According to r²SCAN+D3(BJ), tantalum-site iron in TaMoS2Se2 in P-6m2 (1-in-4 replacement) has an electronic density of states near the Fermi level (within about 0.4 eV) of 0.242 states/eV per atom.
At the r2SCAN meta-GGA level, the (100) surface of tetragonal SrHfO3 in I4/mcm (5.8 Å film) shows an E_vac − E_CBM of 1.4 eV.